[PBEsol ΔSCF on r2SCAN+rVV10 geometries] hydroxylated m-HfO2(-111) slab with 2.3 singly coordinated and 2.3 bridge-bonded OH groups per nm² of surface, surface O atom (bonded to 3 Hf, and to Hf of the adsorbate; 1.2 Å below the adsorbate-free surface's top heavy atom) beside the adsorbed product of the step O-Hf(NEtMe)3* + O → O-Hf(NEtMe)2(NMeCHMe)* + OH (earlier: Hf(NEtMe)4 binds at O-H and loses NEtMe as HNEtMe), coverage 0.76 per nm² (remark: its lab check passed, but had no case like this; the product may have lower forms): O 1s core-level binding energy (CLBE, from the surface's pre-adsorption vacuum level, aligned to one measured peak) = 535.23 eV, O 1s binding energy shift relative to the substrate peak = -0.12 eV
[HSE06 ΔSCF on r2SCAN+rVV10 geometries] amorphous SiO2 with 2.1 OSiMe3 and 2.1 OH per nm², O atom (in C3H6O2; bonded to C, and to Si of the surface) of reacted EtCOOH (turned into C4H9O2 (with CH3 from the slab, on Si)), coverage 0.69 per nm² (remark: its lab check passed, but had no case like this; one small patch, and a learned potential made the glass; the surface is metastable, as it has a lower form; other products may be lower): O 1s core-level binding energy (CLBE, from the surface's pre-adsorption vacuum level, aligned to one measured peak) = 536.53 eV, O 1s binding energy shift relative to the substrate peak = -1.01 eV
[PBEsol ΔSCF on r2SCAN+rVV10 geometries] hydroxylated α-Al2O3(1-102) (4.1 terminal OH/nm², 4.1 bridging OH/nm²), surface O atom (bonded to 2 H and Al; accepting an H bond from O, donating an H bond to O; 0.1 Å above the adsorbate-free surface's top heavy atom) beside reacted HCl (split into Cl (on Al) and H (on O)), coverage 0.82 per nm² (remark: its lab check passed, but had no case like this; other products may be lower): O 1s core-level binding energy (CLBE, from the surface's pre-adsorption vacuum level, aligned to one measured peak) = 538.89 eV, O 1s binding energy shift relative to the substrate peak = 3.02 eV
[PBEsol ΔSCF on r2SCAN+rVV10 geometries] fluorinated wurtzite ZnO(10-10) slab, 11.9 F per nm², surface O atom (bonded to H and 2 Zn; 1.9 Å below the adsorbate-free surface's top heavy atom) beside reacted hexafluoroacetylacetone (enol) (split into C5HF6O2 (on Zn) and H (on O)), coverage 0.75 per nm² (remark: its lab check passed, but had no case like this; the surface is metastable, as it has a lower form; other products may be lower): O 1s core-level binding energy (CLBE, from the surface's pre-adsorption vacuum level, aligned to one measured peak) = 538.65 eV, O 1s binding energy shift relative to the substrate peak = 1.46 eV